{"compound": "2H-AlN", "system": "Au in an interstitial position, in the q = +1 charge state", "method": "HSE06", "remark": "rough, as an atom is too loosely held to be harmonic", "on-site IFC of Au (softest axis) [eV/Å²]": 1.9, "on-site force constant of Au along the intermediate principal axis [eV/Å²]": 16.2, "on-site force constant of Au along the stiffest direction [eV/Å²]": 48.5}